DFT results

Calculations on ordered Ga1.5Al0.5O3 (space group R3, no. 146) (-3% equibiaxial strain in (0001)) with GGA-PBE yield a strain component in the direction normal to (0001) of 2.029 %.
Calculations on GaBP2 (space group R3m) (-1.6% biaxial strain in the (0001) plane) with GGA-PBE yield a strain component in the direction normal to (0001) of 0.537 %.
With GGA-PBEsol, we obtain for ErSi2 (space group P6/mmm) (-3% biaxial strain in the (0001) plane) a strain component in the direction normal to (0001) of 3.044 %.
Calculations on La2ScAlO6 (space group R-3, no. 148) (+0.8% equibiaxial strain in (0001)) with GGA-PBEsol yield a strain component in the direction normal to (0001) of -0.535 %.
Calculations on Co2PtNi2 (space group R3m, no. 160) (-1.2% equibiaxial strain in (0001)) with GGA-PBEsol yield a strain component in the direction normal to (0001) of 0.754 %.
With GGA-PBEsol, we obtain for In2GaN3 (space group P3m1) (-3% biaxial strain in the (0001) plane) a strain component in the direction normal to (0001) of 1.966 %.
Calculations on TaSn2Se6 (space group P-3m1, no. 164) (+1% equibiaxial strain in (0001)) with PBE+D3(BJ) yield a strain component in the direction normal to (0001) of -0.712 %.
With r²SCAN, we obtain for ordered Sn0.0625Ge0.1875Si0.75 (space group R3m, no. 160) (+0.75% equibiaxial strain in (0001)) a strain component in the direction normal to (0001) of -0.279 %.